First-principles data

| Formula | Theory | Remark | Shortest bond from adsorbate I to surface Mo [Å] | Shortest bond from adsorbate Si to surface Mo [Å] | I-Si bond length within the adsorbate [Å] | Si-H bond length within the adsorbate [Å] |
|---|---|---|---|---|---|---|
| SiHI2 adsorbed on Si-terminated Mo3Si(110) | rev-vdW-DF2 | some starts fell apart, so it may be short-lived | 2.98 | 2.46 | 2.66 | 1.51 |